First-principles data

diamond cubic Si, Fᵢ–Pt_Si, in its lowest form at each charge
functional: r²SCAN
lowest principal value of the elastic dipole tensor for q = +1, E_F = E_VBM (positive = expansive): -1.1 eV
intermediate principal value of the elastic dipole tensor (positive = expansive) for charge state +1, Fermi level at the VBM: -1.1 eV
P_1 in the +1 charge state for E_F = E_v (elastic dipole principal values ordered P_1 ≥ P_2 ≥ P_3, positive for dilatation of the crystal): 15.4 eV